At the ωB97X-D3(BJ) level, the gas-phase protonolysis TS for TiCl₃F + HF → TiCl₂F₂ + HCl (singlet PES) shows a r(Ti–Cl) for the bond being broken of 2.51 Å, a Ti-Cl Mayer bond order (breaking bond) of 0.62, a r(H–F) for the bond being broken of 1.17 Å, a H-F Mayer bond order (breaking bond) of 0.41, a Ti-F distance (forming bond) of 1.98 Å and a Mayer bond order between the bond-forming Ti and F atoms of 0.51.
According to ωB97X-D3(BJ), the gas-phase formation of TiBr₂Cl₂ and HBr from TiBr₃Cl and HCl by protonolysis has a newly formed Ti–Cl bond distance in product 1 of 2.15 Å, a Mayer bond order (MBO) of the newly formed Ti–Cl bond in the first product of 1.22, a q_Ti (Hirshfeld, product 1) of 0.36 e, a H-Br distance (new bond, second product) of 1.42 Å and a H–Br Mayer bond order in the second product (new bond) of 0.99.